Simulation summary

crystal, space group, case, theory, result
TaTi₃Si₄, "Pmmm, orthorhombic", "Zr atom occupying a Ta lattice site, 1/4 substitution", PBE, lattice parameter along the a axis 3.635 Å; lattice parameter b 4.380 Å; lattice constant c 7.592 Å; mean distance between the dopant and its 12 nearest neighbours 2.853 Å; relative change in volume per atom 0.846 %
WMoO6, Amm2, -, rVV10, lattice parameter along the a axis 3.776 Å; lattice parameter b 3.795 Å; lattice constant c 14.35 Å; crystal density 6.071 g/cc; avg. NN distance r_NN 1.818 Å; mean layer spacing 7.173 Å
CsHgSb, P63/mmc, "Te substituting for Sb, 1 in 8", PBEsol, lattice parameter along the a axis 4.896 Å; lattice constant c 11.39 Å; mean distance between the dopant and its 3 nearest neighbours 2.974 Å; relative change in volume per atom 0.447 %
GeSi₃C₃Sn, "P3m1, trigonal", -, r²SCAN, lattice parameter along the a axis 3.383 Å; lattice constant c 11.38 Å
ordered SnSi₁.₅Ge₀.₅N₄, "Pm, monoclinic", "In atom occupying a Sn lattice site (site 1 of 2), 1/4 substitution", r²SCAN, lattice parameter along the a axis 7.908 Å; lattice parameter b 3.078 Å; lattice constant c 8.110 Å; mean distance between the dopant and its 4 nearest neighbours 2.054 Å; relative change in volume per atom 0.232 %
Sb₂Se₃, -, 2D slab, PBEsol, lattice parameter along the a axis 3.999 Å; avg. NN distance r_NN 2.819 Å; vertical distance between the top and bottom atoms 6.839 Å; Sb–neighbour distance averaged over the 6 closest atoms 2.876 Å
ordered AlP₀.₇₅As₀.₂₅, "Pm, monoclinic", "Zn atom occupying an Al lattice site (site 4 of 4), dopant: Zn, 6.25%", r²SCAN, lattice parameter along the a axis 6.431 Å; lattice parameter b 3.867 Å; lattice constant c 6.762 Å; mean distance between the dopant and its 4 nearest neighbours 2.396 Å; relative change in volume per atom -0.177 %
Cd₃SeTe₂, "I-4m2, tetragonal", "Cl atom occupying a Se lattice site, dopant: Cl, 11.1%", PBEsol, lattice parameter along the a axis 4.527 Å; lattice constant c 19.01 Å; mean distance between the dopant and its 4 nearest neighbours 2.817 Å; relative change in volume per atom 0.705 %